rhombohedral Co1 Li1 Se2 [R-3m] by PBEsol0 → calculated E_g (direct) 2.389 eV
cubic Al1 In1 Si1 [F-43m] by PBEsol+D3(BJ) → ΔE_f 0.28 eV/atom
cubic In2 Zn1 [Fm-3m], in the unit cell of AuIn2 by PBE+SOC → DOS near E_F (about ±0.2 eV) 0.375 states/eV per atom
CsCl-type RuAl, uniaxial strain ε = +1.6% along [110] by revPBE → DOS near E_F (about ±0.2 eV) 0.826 states/eV per atom, mean carrier speed at the Fermi energy 5.344 10⁵ m/s, isotropically averaged Drude plasma energy 7.545 eV, ρ_0λ averaged over transport directions 5.724 10⁻¹⁶ Ω m², energy difference ΔE with respect to the unstrained lattice 2.870 meV/atom, uniaxial tensile stress (negative in compression) 4.304 GPa